## alpha-Ta5Si3 (I4/mcm), -1% biaxial strain in the (110) plane
PBEsol results
density of states within about 0.4 eV of the Fermi energy: 0.361 states/eV per atom
E_strain: 4.551 meV per atom
⟨σ_∥⟩ (tension positive): -4.589 GPa

## Nb3CN2 (#164)
LDA results
density of states within about 0.4 eV of the Fermi energy: 0.429 states/eV per atom

## TaSiC2 (#156), P3m1 chemical order, 25% hetero-pairs
PBE results
remark: doubtful: the average over energy may be far from the value at the Fermi level itself, and can even change the other way
density of states within about 0.4 eV of the Fermi energy: 0.259 states/eV per atom

## hexagonal Mg2Ni (#180), +2.4% (10-10) biaxial strain, out-of-plane dimension fixed
revPBE results
density of states within about 0.4 eV of the Fermi energy: 0.543 states/eV per atom

## zirconium tantalum niobium nitride (ZrTaNbN3) (#15), uniaxial strain ∥ [001]: +1%
LDA results
density of states within about 0.4 eV of the Fermi energy: 0.336 states/eV per atom
E_strain: 1.234 meV per atom
stress along the uniaxial loading direction (positive for tension): 3.457 GPa

## manganese iron titanium oxide (MnFeTi4O8) (#216), biaxial ε_∥ = -1%, (001) plane
PBE results
density of states within about 0.4 eV of the Fermi energy: 0.592 states/eV per atom
spin polarization around the Fermi energy: -51.05 %
largest local spin magnetic moment μ_spin: 4.223 Bohr magnetons

## silver(II) fluoride, 2D slab
PBEsol results
density of states within about 0.4 eV of the Fermi energy: 0.648 states/eV per atom

## MoReS2Te2 (#44), biaxial ε_∥ = -1%, (010) plane
PBEsol results
density of states within about 0.4 eV of the Fermi energy: 0.375 states/eV per atom
E_strain: 1.805 meV per atom
⟨σ_∥⟩ (tension positive): -1.377 GPa